Computed values

Crystal	Functional	Remark	Result
amorphous (HfO2)0.735(Nb2O5)0.205(SiO2)0.06	r²SCAN+rVV10	a learned potential made the glass	minimum thermal conductivity at 300 K (Cahill-Pohl model) 0.86 W m⁻¹ K⁻¹; high-temperature amorphous limit of thermal conductivity (Cahill–Pohl) 0.94 W m⁻¹ K⁻¹; longitudinal acoustic velocity 4.52 km/s; transverse sound velocity 2.42 km/s
amorphous (Al2O3)0.551(Sc2O3)0.318(HfO2)0.131	r²SCAN+rVV10	a learned potential made the glass	material density 3.98 g/cm³